Simulation summary

DFT-LDA run on Ag2 Al2 Ge1 O6 in No. 12 finished: calculated smallest direct gap = 1.592 eV
r2SCAN meta-GGA run on F3 Ga1 H3 N1 in No. 39, biaxially strained by +2.25% in the (010) plane, cell otherwise fixed finished: calculated E_g = 6.1 eV
DFT-LDA run on Pt3 Sn1 Te8 in No. 12 (remark: doubtful: it includes the strain energy of another functional's geometry) finished: energy relative to the P-3m1 ordering = 11.56 meV/atom
DFT (PBEsol) run on Pb2Cr3As2O2 in I-4m2, -3% biaxial strain in the (001) plane finished: volume = 17 Å3/atom
DFT (PBEsol) run on Al1 Be1 Ir1 Zr1 in No. 131 finished: R(589 nm) = 52.93 %, real refractive index (589 nm) = 3.916, extinction coefficient at 589 nm = 3.018, real refractive index (193 nm) = 1.700, extinction coefficient at 193 nm = 2.653
B1WC run on Li6 O6 W1 in No. 148, with the lattice vectors of Li6UO6 finished: calculated smallest direct gap = 4.937 eV
PET-OMAD-S (machine-learned potential) run on Sb3 Te4 in No. 176 (remark: without LO-TO splitting) finished: highest-frequency Γ mode without LO–TO splitting = 162 cm⁻¹
DFT-LDA run on ordered WSe1.6Te0.4 in No. 156 (remark: doubtful: it includes the strain energy of another functional's geometry) finished: formation energy from the elements = -0.2 eV per atom